Simulation summary

crystal & space group & case & experimental value & theory & remark & result \\
\hline
trigonal ScLaO3 & P3m1, #156 & at p = 8 GPa & - & PBEsol & doubtful & reciprocal of the direction-averaged inverse hole effective mass 2.212 m_0 \\
tetragonal Fe2KSe2 & I4/mmm, #139 & at p = 1.5 GPa & - & LDA & doubtful & average DOS within approximately ±0.2 eV of the Fermi level 0.520 states/eV per atom \\
hexagonal TiS2 & P63/mmc, #194 & [0001] axis strained uniaxially by -1.5% & - & r2SCAN+rVV10 & without LO-TO splitting & maximum zone-center phonon frequency (no LO-TO splitting) 406 cm^-1 \\
O3-CrKS2 & - & -3.6% biaxial strain parallel to (0001) & unstrained CrKS2 (R-3m): ordered moment 3.04 μB (for Cr, powder neutron diffraction) & PBEsol+U & - & largest on-site spin moment 3.044 Bohr magnetons \\
TaS2 & - & sheet, +1.2% biaxial strain in its plane & - & PBEsol & - & ⟨dNN⟩ 2.470 angstrom; thickness t measured between outermost atomic centres 3.092 angstrom; shortest S–X distance (X in the first shell) 2.470 angstrom; largest S–ligand distance in the first coordination shell 2.470 angstrom \\
LaOBiS2 & - & free-standing 2D crystal & - & PBE & - & length of lattice vector a 4.038 angstrom; ⟨dNN⟩ 2.530 angstrom; thickness t measured between outermost atomic centres 11.24 angstrom; shortest S–X distance (X in the first shell) 2.504 angstrom; largest S–ligand distance in the first coordination shell 2.882 angstrom \\
trigonal As2InB3N6 & P3m1, #156 & at p = 8 GPa & - & PBE+D3(BJ) & - & volume per atom 10.6 Å3/atom \\
trigonal In2SeS & P3m1, #156 & 33% unlike-species pairs, P3m1 ordering & - & PBE+D3(BJ) & - & E_form -0.53 eV per atom \\
rhombohedral AlBAs2 & R3m, #160 & [0001] axis strained uniaxially by +1.5% & - & LDA & - & frequency of the lowest Γ-point optical mode (negative values denote imaginary frequencies) 88.02 cm^-1 \\
monoclinic V2Ti6K2O17 & C2/m, #12 & - & - & PBE+U & - & volume per atom 13.5 Å3/atom \\
hexagonal Cu3PSb & P-6m2, #187 & at p = 15 GPa & - & r²SCAN & doubtful: the k-mesh, or the interpolation on it, may be too coarse & average DOS within approximately ±0.2 eV of the Fermi level 0.598 states/eV per atom \\
trigonal Cr3Mo4TiN8 & P3m1, #156 & at p = 4 GPa & - & MACE-MPA-0 (machine-learned potential) & - & volume per atom 9.3 Å3/atom \\
tetragonal AlSnCoRu & P4mm, #99 & +1% biaxial strain parallel to (001) & - & PBE & - & volume per atom 14.6 Å3/atom \\
monoclinic Fe7Mn & P2/m, #10 & +2% biaxial strain parallel to (001) & - & PBE & doubtful & ΔE vs. the undeformed cell 8.884 meV/atom \\
Y2C2IBr & - & free-standing 2D crystal, uniaxially strained in-plane by -1.5%, normal to a shortest lattice vector & - & PBE & - & length of lattice vector a 3.848 angstrom; unit cell dimension b 7.065 angstrom; ⟨dNN⟩ 2.217 angstrom; thickness t measured between outermost atomic centres 6.859 angstrom; shortest Br–X distance (X in the first shell) 2.898 angstrom; largest Br–ligand distance in the first coordination shell 3.068 angstrom \\
AlNb4C3 MAX phase & - & shear strain of +3.6% between the [1-100] and [11-20] directions & - & PBE & - & ⟨dNN⟩ 2.270 angstrom; shortest C–X distance (X in the first shell) 2.148 angstrom; largest C–ligand distance in the first coordination shell 2.269 angstrom \\
tetragonal ZnCd2S3 & I-4m2, #119 & +3% uniaxial deformation along [100], cell otherwise fixed & - & r²SCAN & - & reciprocal of the direction-averaged inverse hole effective mass 0.388 m_0; ΔE vs. the undeformed cell 5.846 meV/atom; σ (uniaxial, tension positive) 2.881 GPa \\
hexagonal ZrSiC2 & P63mc, #186 & - & - & PET-MAD-S 1.6 (machine-learned potential) & - & volume per atom 13.5 Å3/atom \\
triclinic Si11GeN16 & P1, #1 & +2% uniaxial deformation along [001], cell otherwise fixed & - & r²SCAN & - & ΔE vs. the undeformed cell 5.228 meV/atom; σ (uniaxial, tension positive) 8.346 GPa \\
SbNbC2 & - & sheet, +2.4% uniaxial strain in its plane, at right angles to a shortest lattice vector, other dimensions held & - & PBE+SOC & - & conduction-band effective mass 0.28 m_0 \\
tetragonal TiSnBa2O6 & P4/mmm, #123 & at p = 8 GPa & - & vdW-DF & doubtful & reciprocal of the direction-averaged inverse hole effective mass 1.191 m_0 \\
SnMoSSe3 & P3m1 & - & - & rSCAN & - & average DOS within approximately ±0.2 eV of the Fermi level 0.129 states/eV per atom \\
AlVO4 & I-4m2 & -0.5% biaxial strain in the (100) plane & - & PBE & doubtful & reciprocal of the direction-averaged inverse hole effective mass 1.907 m_0 \\
alpha-PbO & P4/nmm & - & - & PBE+D3(BJ) & - & reciprocal of the direction-averaged inverse hole effective mass 2.960 m_0 \\